Computed values

compound & symmetry & functional & remark & formation energy [eV/atom] \\
\hline
intermetallic TiNi₃Al₂ & P3̄m1 & PET-OMat-S (machine-learned potential) & - & -0.60 \\
Ni6GeSi5 & Pmm2 & PET-OMat-S (machine-learned potential) & doubtful: it relaxed to a cell whose proportions differ from the given one's by over 8% & -0.40 \\